Simulation summary

Formula & Case & Method & Remark & Result \\
\hline
[Si(C₃H₄O₃)(OH)₃]⁻ anion in water & trigonal bipyramidal, singlet, ligand bound by 1 alcohol O and 1 carboxyl O; ligand, in any protonation state: L-lactate & B3LYP-D4/C-PCM with no outer waters & - & bond length from Si to the ligand's alcohol O 1.684 Å; Si–O_carboxyl bond distance 1.976 angstrom; minimum silicon–oxygen bond length to an OH ligand 1.671 angstrom; maximum Si–OH bond distance 1.703 angstrom \\
the reaction Al(CH3CH(CH2)CH3)2(Cp)* → Al(CH3CH(CH2)CH3)(Cp)* + CH3CH(CH2)CH3* on Al/Rh-terminated RhAl(110) & - & rev-vdW-DF2 & this method puts whole depositions too far uphill & reaction energy with each species adsorbed separately -0.27 eV \\
sapphire (Al₂O₃) & carbon at the aluminum position next to carbon at the aluminum position, charge -4, C1 symmetry, local vibrational mode: the 4th highest of 5, shared by the defect's C and C & DFT (r2SCAN) & its lab check passed, but had no case like this & harmonic wavenumber ν̃ 1067 cm-1; harmonic wavenumber for ¹²C → ¹³C isotopic substitution at both C sites of the defect 1043 cm-1 \\
a-InGaO (In:Ga = 3:1) & In atom (bonded to 5 O; 3.31 Å from the defect) at an O vacancy holding two H (charge 0; as two H on metals; the missing O was bonded to 2 In and 2 Ga; nearest metals Ga at 2.1 Å, In at 2.1 Å, Ga at 2.2 Å, In at 2.5 Å and Ga at 3.3 Å) & LAK on r²SCAN geometries & such values missed their lab check, which had only other elements; a learned potential made the glass & ¹¹⁵In quadrupolar coupling constant C_Q -228 MHz \\